Simulation summary

[r²SCAN+rVV10 with HSE06 band edges] BaMg2P2 (P-3m1), substitutional C on the P site (C_P), growth conditions most conducive to defect formation: formation energy with Fermi level at valence band top (charge +3) = 2.35 eV
[r²SCAN with HSE06 band edges] HfTiO4 (P2/c), Dy on Hf's site, in the growth that favours it most: formation energy with Fermi level at valence band top (charge 0) = 1.83 eV, formation energy with Fermi level at valence band top (charge -1) = 2.44 eV
[r²SCAN with HSE06 band edges] Zn4V2O9 (P2_1), substitutional Si on the vanadium site (Si_V), 2a site (0.36, 0.19, 0.52), most favorable growth conditions for the defect: formation energy with Fermi level at valence band top (charge 0) = 1.90 eV, formation energy with Fermi level at valence band top (charge -1) = 2.81 eV
[r²SCAN with HSE06 band edges] corundum (aluminum oxide), substitutional Re on the Al site (Re_Al), growth conditions most conducive to defect formation: formation energy with Fermi level at valence band top (charge -2) = 16.98 eV
[r²SCAN with HSE06 band edges] Sr6TiO8 (Fm-3m), substitutional N on the O site (N_O), 24e site at (0.2, 0, 0), most favorable growth conditions for the defect (remark: further charges may be stable): formation energy with Fermi level at valence band top (charge +1) = 0.51 eV
[r²SCAN with HSE06 band edges] orthorhombic perovskite BTO, substitutional Mn on the Ti site (Mn_Ti), growth conditions most conducive to defect formation (remark: By its imaginary polar vibration the perfect crystal would distort at 0 K, and these numbers are for the undistorted form): formation energy with Fermi level at valence band top (charge +1) = -0.17 eV, formation energy with Fermi level at valence band top (charge 0) = 0.65 eV, formation energy with Fermi level at valence band top (charge -1) = 3.02 eV, formation energy with Fermi level at valence band top (charge -2) = 5.63 eV
[r²SCAN with HSE06 band edges] cubic yttria, substitutional Ba on the Y site (Ba_Y), 8a site (0, 0, 0), most favorable growth conditions for the defect (remark: further charges may be stable): formation energy with Fermi level at valence band top (charge +1) = 2.69 eV, formation energy with Fermi level at valence band top (charge 0) = 2.38 eV, formation energy with Fermi level at valence band top (charge -1) = 3.50 eV
[r²SCAN with HSE06 band edges] double perovskite barium yttrium tantalate (Fm-3m), substitutional K on the Ba site (K_Ba), growth conditions most conducive to defect formation (remark: The perfect crystal gains by a distortion that a defect or a carrier set off in another calculation, so it is probably unstable at 0 K, and these numbers are for the undistorted form): formation energy with Fermi level at valence band top (charge +1) = 0.84 eV
[r²SCAN with HSE06 band edges] hexagonal rubidium magnesium fluoride, Rb interstitial (Rb_i), growth conditions most conducive to defect formation: formation energy with Fermi level at valence band top (charge +1) = -2.48 eV
[r²SCAN with HSE06 band edges] Ba5V3O12F (P6_3/m), substitutional Cl on the O site (Cl_O), 12i site at (0.09, 0.35, 0.58), under the growth conditions most favorable for the defect (remark: further charges may be stable): formation energy with Fermi level at valence band top (charge +1) = -1.76 eV
[r²SCAN with HSE06 band edges] ScInF4 (C2/c), substitutional O on the F site (O_F), 8f (0.21, 0.46, 0.69), growth conditions giving the lowest defect formation energy: formation energy with Fermi level at valence band top (charge 0) = 0.95 eV
[r²SCAN with HSE06 band edges] Cd3O2S (Cc), antisite S on the Cd sublattice (S_Cd), 4a site (0, 0.08, 0), most favorable growth conditions for the defect (remark: further charges may be stable): formation energy with Fermi level at valence band top (charge +4) = -1.48 eV, formation energy with Fermi level at valence band top (charge +2) = 0.27 eV
[r²SCAN+rVV10 with HSE06 band edges] alpha-V2O5 (Pmmn), N on O's site, site 4e at 0.25 0.57 1.0, in the growth that favours it most: formation energy with Fermi level at valence band top (charge +2) = 0.16 eV
[r²SCAN+rVV10 with HSE06 band edges] chalcopyrite silver indium selenide, substitutional Mn on the In site (Mn_In), growth conditions most conducive to defect formation (remark: further charges may be stable): formation energy with Fermi level at valence band top (charge -1) = 1.03 eV
[r²SCAN with HSE06 band edges] La4SiO8 (Pnma), Cr on La's site, site 4c at 0.01 0.25 0.01, in the growth that favours it most: formation energy with Fermi level at valence band top (charge +2) = -1.41 eV, formation energy with Fermi level at valence band top (charge +1) = 0.46 eV
[r²SCAN+rVV10 with HSE06 band edges] PNF2 (Cmc21), interstitial F, in the growth that favours it most: formation energy with Fermi level at valence band top (charge +1) = 2.00 eV
[r²SCAN with HSE06 band edges] CdGeAsP (I2_12_12_1), substitutional Gd on the Cd site (Gd_Cd), growth conditions most conducive to defect formation: formation energy with Fermi level at valence band top (charge +1) = 1.27 eV
[r²SCAN with HSE06 band edges] β-gallium(III) oxide, substitutional Ir on the Ga site (Ir_Ga), 4i site at (0.34, 0, 0.19), under the growth conditions most favorable for the defect (remark: further charges may be stable): formation energy with Fermi level at valence band top (charge +1) = -1.64 eV, formation energy with Fermi level at valence band top (charge 0) = 0.85 eV
[r²SCAN with HSE06 band edges] lanthanum niobate (I4_1/a), substitutional Cl on the O site (Cl_O), growth conditions most conducive to defect formation (remark: further charges may be stable): formation energy with Fermi level at valence band top (charge +1) = -2.15 eV
[r²SCAN with HSE06 band edges] Bi14O16(SeO4)5 (C2), substitutional Pb on the Bi site (Pb_Bi), Wyckoff position 4c at (0.24, 0, 0.82), chemical potentials set by the host's decomposition phases (remark: further charges may be stable): formation energy with Fermi level at valence band top (charge +1) = 0.43 eV
[r²SCAN with HSE06 band edges] strontium orthogermanate (Pna2_1), O interstitial (O_i), growth conditions most conducive to defect formation (remark: further charges may be stable): formation energy with Fermi level at valence band top (charge +2) = 0.58 eV
[r²SCAN with HSE06 band edges] copper(I) nitride (Pm-3m), substitutional Mg on the Cu site (Mg_Cu), host decomposition products as atomic reservoirs (remark: further charges may be stable): formation energy with Fermi level at valence band top (charge +1) = -0.02 eV
[r²SCAN with HSE06 band edges] Ba5Ta4O15 (P-3m1), O interstitial (O_i), growth conditions most conducive to defect formation: formation energy with Fermi level at valence band top (charge +4) = -0.78 eV, formation energy with Fermi level at valence band top (charge +3) = -0.41 eV, formation energy with Fermi level at valence band top (charge +2) = 0.35 eV
[r²SCAN with HSE06 band edges] Ba2MgMoO6 (Fm-3m), substitutional N on the O site (N_O), growth conditions most conducive to defect formation (remark: further charges may be stable): formation energy with Fermi level at valence band top (charge +3) = -1.54 eV, formation energy with Fermi level at valence band top (charge +2) = -0.83 eV
[r²SCAN with HSE06 band edges] calcium metavanadate (C2/m), substitutional La on the Ca site (La_Ca), growth conditions most conducive to defect formation (remark: further charges may be stable): formation energy with Fermi level at valence band top (charge +1) = -2.36 eV, formation energy with Fermi level at valence band top (charge 0) = 1.18 eV
[r²SCAN with HSE06 band edges] ordered AlAs0.5P0.5 (P-4m2), P interstitial (P_i), growth conditions most conducive to defect formation (remark: further charges may be stable): formation energy with Fermi level at valence band top (charge +3) = 2.11 eV, formation energy with Fermi level at valence band top (charge +2) = 2.36 eV
[r²SCAN with HSE06 band edges] CaBi2O4 (C2/m), substitutional Gd on the Ca site (Gd_Ca), growth conditions most conducive to defect formation (remark: further charges may be stable): formation energy with Fermi level at valence band top (charge +1) = -1.57 eV, formation energy with Fermi level at valence band top (charge 0) = 1.32 eV
[r²SCAN with HSE06 band edges] Sr2TeF2 (I4/mmm), substitutional O on the F site (O_F), growth conditions most conducive to defect formation: formation energy with Fermi level at valence band top (charge 0) = 0.64 eV, formation energy with Fermi level at valence band top (charge -1) = 0.71 eV
[r²SCAN with HSE06 band edges] La3BO3N2 (Pnma), O vacancy defect (Vac_O), 4c site at fractional coordinates (0.4, 0.25, 0.42), growth optimized for forming this defect (remark: further charges may be stable): formation energy with Fermi level at valence band top (charge 0) = 0.73 eV
[r²SCAN with HSE06 band edges] orthorhombic silver indium sulfide, In interstitial (In_i), growth conditions most conducive to defect formation: formation energy with Fermi level at valence band top (charge +3) = -0.80 eV
[r²SCAN+rVV10 with HSE06 band edges] Cu2SiTe3 (Cc), substitutional Mn on the Cu site (Mn_Cu), 4a site (0.01, 0.25, 0.5), most favorable growth conditions for the defect: formation energy with Fermi level at valence band top (charge +1) = 0.54 eV
[r²SCAN with HSE06 band edges] BaGa4O7 (Pmn21), Pr on Ba's site, in the growth that favours it most: formation energy with Fermi level at valence band top (charge +1) = -2.27 eV, formation energy with Fermi level at valence band top (charge 0) = 2.28 eV, formation energy with Fermi level at valence band top (charge -1) = 6.89 eV